Computed values

| formula | space group | method | remark | energy of mixing from ScHfRh2 and ScAlRh2 in the Fm-3m structure [meV/atom] |
|---|---|---|---|---|
| orthorhombic Sc3Hf2AlRh6 | Immm, no. 71 | hybrid DFT (HSE06) | doubtful: the cell and its end members may not have kept one structure | 17.41 |